{"compound": "Ga atom dissolved interstitially in amorphous Al3O3N", "system": "charge +2, mean over cells' lowest sites", "method": "r2SCAN", "remark": "a learned potential made the glass", "Bader charge of Ga [e]": 1.27, "net magnetic moment (spin) [Bohr magnetons]": 1}
{"compound": "Cp2MoH2/O3/H2 thermal ALD process for Mo on Mo(111)", "system": "doses: 10 Pa for 2 s then 100 Pa for 10 s then 100 Pa for 10 s, with 5 s purges", "method": "a mean-field microkinetic model on r2SCAN+rVV10//rev-vdW-DF2 (worse than guessing on published processes)", "remark": "this model missed its lab check; the precursor already loosens a ligand as it lands; the model has no sink for the precursor's carbon, so any that stays limits growth; saturation is unsure, as dense layers rebuild the surface", "T_min of the ALD window (scan range 50–400 °C) [°C]": 350}
{"compound": "hydroxylated m-HfO2(-111) with 2.3 terminal and 2.3 bridging OH per nm²", "system": "reaction O-SiH3* + H2O → O-SiH2(OH)* + H2 (co-reactant's ligand exchange; following O-H* + SiH3(NiPr2) → O-SiH3* + HNiPr2; the grafted Si is bonded to two O of the surface), 1.31 nm² cell", "method": "rev-vdW-DF2//r2SCAN+rVV10", "remark": "r2SCAN+rVV10 missed its lab check on barriers; a higher saddle may lie on the way; a state may be no true minimum; the barrier may be largely the molecule's release from another site", "reverse energy barrier from the product state before desorption [eV]": 1.57}
{"compound": "one adsorbed aluminum atom at a step with a triangular microfacet (B type) on the (111) surface of silver", "method": "PBEsol", "remark": "the same calculation in r2SCAN+rVV10 missed its lab check on barriers; the adatom is metastable, as it's lower once it enters or rearranges the surface", "hop barrier on the terrace at the top of the step [eV]": 0.051, "energy barrier for hops parallel to the step, at its lower edge [eV]": 0.294, "step-descent barrier by hopping, from the upper step edge [eV]": 0.460, "ΔE_ES for the hopping mechanism, E_TS(descent) − E_TS(terrace) [eV]": 0.391, "activation energy for step descent via the exchange mechanism, starting at the upper edge [eV]": 0.008, "additional step-edge barrier for exchange descent, taken as descent saddle energy minus terrace saddle energy [eV]": -0.061}
{"compound": "borophosphosilicate glass with three B and two P to 14 Si (modelled as Si28B6P4O75)", "system": "reaction P-O + HBr → P-Br + H-O of one molecule with one P-O bond, at one 1.58 Å bond picked for a low transition state and for a low product, with the attacked P bonded to 4 O, and the leaving O to 1 P and 1 Si at an angle of 137° to the bond", "method": "r2SCAN on r2SCAN+rVV10 geometries", "remark": "the same calculation in r2SCAN+rVV10 missed its lab check on reaction energies; the glass is a bond-switching model", "energy of reaction from the separated gas molecule and glass, negative when energetically favored [eV]": 0.23}
{"compound": "an O vacancy near the interface of amorphous La2O3 on amorphous SiO2", "system": "4.9 Å into the amorphous La2O3 from interface 1, at a site bonded to 4 La", "method": "TASK", "remark": "one site in one model; shallow levels aren't counted; includes a wider rearrangement of the stack; the carrier is trapped on other atoms nearby; a lower structure may be missing", "lowest-formation-energy charge state with the Fermi level at the valence band edge of amorphous La2O3 [e]": 2, "stable charge state at the CBM of amorphous La2O3 [e]": -2}
{"compound": "V_O near the a-SiO2/1L-MoS2 interface", "system": "5.1 Å into the amorphous SiO2 from interface 1, at a site bonded to 2 Si, Fermi level at the VBM of monolayer MoS2, against O2 molecules", "method": "HSE06+D3(BJ)", "remark": "one site in one model; not converged with the cell's size; not checked against measurements", "formation energy (q = +2) [eV]": 4.80}
{"compound": "wurtzite ZnO", "system": "Si(Zn)–H(i) center, net spin 1 μB at charge +2 and 0 μB at charge +1", "method": "HSE06", "remark": "one charge is never the lowest (negative U); the pair isn't bound at some charges; such energies were too low in their lab check", "classical (Franck-Condon) emission energy for radiative electron capture at charge +2 [eV]": 0.20, "vertical photoionization energy for hole emission from charge state +2 [eV]": 2.34}
{"compound": "Si(100)-(2×1), with one F on each dimer atom", "system": "one impact of a neutral 50 eV Ar atom, incident along the normal, on a line that passes 1.28 Å from F 1.5 Å above the top and 1.26 Å from Si at the top, slab at 0 K, depths below the host's highest atom, negative above it", "method": "r2SCAN molecular dynamics", "remark": "one trajectory, not a mean", "PE gain (t = 0.8 fs) [eV]": -0.01, "PE gain (t = 5 fs) [eV]": 0.10, "PE gain (t = 9.2 fs) [eV]": 1.11, "PE gain (t = 13.5 fs) [eV]": 5.13, "PE gain (t = 18.1 fs) [eV]": 6.73, "PE gain (t = 22.9 fs) [eV]": 4.58}
{"compound": "HfSSe/HfS2 van der Waals bilayer in AbC BcA stacking, upper HfSSe layer with Se facing HfS2, S facing vacuum and Hf in between", "system": "sites lettered from the bottom, anions in capitals, strained to a common lattice", "method": "rev-vdW-DF2", "remark": "not checked against measurements; sensitive to the choice of valence shells", "total energy relative to the AbC AbC-stacked bilayer [meV per unit cell]": 27.11, "distance from the top atomic plane of the lower layer to the bottom atomic plane of the upper layer [Å]": 3.144}
{"compound": "Si0.5Ge0.5(100) slab with one Si-bound OH and one Ge-bound H per dimer, alternating between the two sides of the row", "system": "C atom (in C3H9Si; bonded to 3 H and Si; one of 3 alike) of reacted SiHMe3 (split into C3H10OSi (with OH from the slab, with no bond to the surface) and H (on Si)), coverage 0.82 per nm²", "method": "r2SCAN ΔSCF on r2SCAN+rVV10 geometries", "remark": "not checked against measurements; one random arrangement of the alloy; other products may be lower", "core-level C 1s binding-energy shift (relative to C bonded to 3 H and Si in gaseous SiHMe3) [eV]": -1.24, "initial-state part of the C 1s shift (relative to C bonded to 3 H and Si in gaseous SiHMe3) [eV]": -0.09, "final-state (screening) part of the C 1s shift (relative to C bonded to 3 H and Si in gaseous SiHMe3) [eV]": -1.15}
{"compound": "gaseous NbCl5(OH2)", "system": "name: aquapentachloroniobium", "method": "CCSD(T)//ωB97X-D3(BJ)", "remark": "not checked against measurements", "vertical ionization energy [eV]": 10.63, "adiabatic ionization potential [eV]": 9.79, "E(neutral) − E(anion) with both at the neutral equilibrium geometry [eV]": 2.67, "adiabatic electron affinity [eV]": 3.08, "E(neutral) − E(anion) at the anion's equilibrium geometry [eV]": 3.36}